Computed values

compound	system	method	remark	result
Y-doped antipolar orthorhombic Pbca HfO2 with 12.5% Y on the cation sites and 3.12% charge-compensating O vacancies on the O sites	ε_xx = ε_yy = +2% referred to the polar phase's (001) plane, this phase's own lowest-energy orientation, one SQS realization, Hf28Y4O62	r²SCAN+rVV10	-	V/N_cation 34.35 Å³; average biaxial film stress σ_f (compressive negative) 5.9 GPa
Pca2₁ Hf0.25Zr0.75O2 with 6.25% Ca on cation sites, compensated by vacancies on 3.12% of O sites	fully relaxed Zr23Hf7Ca2O62 supercell, one special quasi-random structure	r²SCAN+rVV10	-	V/N_cation 34.05 Å³; average polar anion displacement relative to the fluorite structure 0.264 Å
non-polar orthorhombic (Pbcn) HfO2 with La on 12.5% of the cation sites and compensating vacancies on 3.12% of the O sites, with the dopants filling adjacent cation planes in turn, normal to the polar phase's c axis	Hf28La4O62 cell at its equilibrium lattice parameters	r²SCAN+rVV10	-	V/N_cation 36.50 Å³
ZnO in the flat-layer P6_3/mmc-type hexagonal structure (planarity imposed), 8.33% of cation sites occupied by Ca	on a wurtzite-phase (0001) template at -1% epitaxial strain, single quasirandom Zn44Ca4O48 supercell	r²SCAN+rVV10	-	V/N_cation 21.58 Å³; ratio of the c to the a lattice parameter 1.467; average biaxial film stress σ_f (compressive negative) -16.3 GPa
wurtzite Al0.67Sc0.33N with Zn on 2.08% of the cation sites and Si on 2.08% of the cation sites	stress-free, one quasi-random Al30Sc16SiZnN48 cell, lowest unconstrained path found for polarization reversal in 48 formula units	r²SCAN+rVV10	-	transition-state cell volume normalized per cation site 23.20 Å³; c/a ratio at the transition state 1.510; computed band gap (at the transition state) 3.17 eV
Ti-doped polar orthorhombic Hf0.75Zr0.25O2 (Pca2₁) with Ti on 6.25% of cation sites	stress-free boundary conditions, one quasirandom Hf23Zr7Ti2O64 simulation cell, whole-cell polarization switching that swaps polar and spacer layers	r²SCAN+rVV10	another path to the same state is lower	transition-state cell volume normalized per cation site 35.06 Å³; computed band gap (at the transition state) 3.84 eV
Ca-substituted wurtzite ZnO (25% cation-site substitution)	(0001) film, equibiaxial strain +2%, one SQS realization (Zn36Ca12O48), lowest unconstrained path found for polarization switching in 48 f.u.	r²SCAN+rVV10	-	transition-state cell volume normalized per cation site 25.79 Å³; c/a ratio at the transition state 1.466; computed band gap (at the transition state) 1.91 eV
Pca2₁ ZrO2 with Ba on 3.12% and W on 3.12% of the cation sites	zero stress, single Zr30BaWO64 SQS, homogeneous polarization switching via Pbcm, O ions crossing the cation planes	r²SCAN+rVV10	-	transition-state cell volume normalized per cation site 33.64 Å³; computed band gap (at the transition state) 2.65 eV